Calculated properties

Task: estimate the LAK on r2SCAN geometries result for an O atom (bonded to 1 In, 1 Ga and 2 Zn; 3.21 Å from the defect) at an O vacancy holding one H (charge -1; as H on metal; the missing O was bonded to 1 In and 2 Ga; nearest metals Ga at 1.5 Å, Zn at 1.6 Å, Zn at 2.3 Å, Ga at 2.5 Å and Ga at 3.0 Å) in amorphous InGaZnO4 (remark: such values missed their lab check; a learned potential made the glass; metals trap two of the electrons, and in HSE06 such forms are almost never as stable as charge +1).
Answer: oxygen-17 quadrupolar coupling C_Q -1.44 MHz